{"compound": "ZrTaFeRu", "space_group": "P4mm", "method": "r2SCAN", "electrons per atom (filled shells, Zr 4d)": 3.1, "band centre from the Fermi level (filled shells, Zr 4d) [eV]": -2.52, "electrons per atom (filled shells, Ta 5d)": 3.9, "band centre from the Fermi level (filled shells, Ta 5d) [eV]": -3.03, "electrons per atom (filled shells, Fe 3d)": 6.8, "band centre from the Fermi level (filled shells, Fe 3d) [eV]": -2.00}
{"compound": "CaRh3C", "space_group": "Pm-3m", "method": "r2SCAN", "elastic constant (C11) [GPa]": 321, "elastic constant (C12) [GPa]": 118, "elastic constant (C44) [GPa]": 71.0}
{"compound": "LaSnOSe₂", "space_group": "P4/nmm", "method": "r²SCAN+rVV10", "permittivity at 633 nm (ε1)": 4.6, "permittivity at 633 nm (ε2)": 3.4}
{"compound": "NiPd2F9", "space_group": "P321", "method": "r²SCAN+U", "volume [Å³ per atom]": 12.9}